Formula  Space group  Case  Theory  Result
Fe3Ga4  C2/m, #12  -  DFT-r2SCAN  shear modulus 67 GPa; modulus of elasticity 170 GPa
Pd5B  C2/m, #12  (010) surface  DFT-r2SCAN  workfunction 4.5 eV